Computed values

The reaction H2O(g) → O(surface) + H2(g) on O/H:Ge(100)-(2×1) (one H on every dimer atom, 18.8 O nm⁻²) (1.28 nm² supercell) was studied in rev-vdW-DF2//r2SCAN+rVV10 (remark: r2SCAN+rVV10 missed its lab check on metals; a rebuilt layer, which a real surface needn't reach), where its integral reaction energy at this coverage, averaged from zero coverage equals -0.15 eV.